First-principles data

Crystal & Symmetry & System & Theory & Remark & Result \\
\hline
Ru & Fm$\bar{3}$m & under (110)[1$\bar{1}$0] shear, all other stress components relaxed & PBEsol & the same calculation in r2SCAN missed its lab check; in r2SCAN an instability sets in before the peak & ideal shear strength (first peak of the true stress) 29.9 GPa \\
NbAl$_3$ & I4/mmm & D022 structure, shear on the (001) plane in the [010] direction, remaining stresses relaxed to zero & PBEsol & the same calculation in r2SCAN missed its lab check; in r2SCAN an instability sets in before the peak & ideal shear strength (first peak of the true stress) 19.5 GPa \\
InP & F$\bar{4}$3m & ordered alloy formed by replacing 1 out of every 8 P atoms with Si, F$\bar{4}$3m In$_8$P$_7$Si cell, zero net charge, (111)[11$\bar{2}$] shear deformation with all other strains free to relax & RPBE & not checked against measurements; earlier instabilities weren't tested & ideal shear strength (first peak of the true stress) 4.06 GPa; engineering shear strain at the peak stress 38.5 %; change in the ideal shear strength from the pure host's -7.9 % \\
NiAl$_3$ & Pnma & cementite-type, c < a < b, (010) plane sheared toward [100], other stresses relaxed & PBEsol & the same calculation in r2SCAN missed its lab check & ideal shear strength (first peak of the true stress) 10.8 GPa \\
Co & P6$_3$/mmc & under (11$\bar{2}$0)[0001] shear, all other stress components relaxed & r2SCAN & the same calculation in PBEsol missed its lab check; this functional wrongly puts hcp cobalt above fcc, which may make its peak early; in PBEsol an instability sets in before the peak & ideal shear strength (first peak of the true stress) 6.80 GPa \\
Ge & Fd$\bar{3}$m & ordered alloy formed by replacing 1 out of every 16 Ge atoms with In, F$\bar{4}$3m Ge$_{15}$In cell, zero net charge, (111)[11$\bar{2}$] shear deformation with all other strains free to relax & RPBE & not checked against measurements; earlier instabilities weren't tested & ideal shear strength (first peak of the true stress) 4.31 GPa; engineering shear strain at the peak stress 24.5 %; change in the ideal shear strength from the pure host's -12.7 % \\
PtAl2 & Fm-3m & fluorite-type structure, in shear on (001) along [110], other stresses relaxed & RPBE & the same calculation in r2SCAN missed its lab check; in r2SCAN an instability sets in before the peak; the crystal gives way abruptly & ideal shear strength (first peak of the true stress) 10.6 GPa \\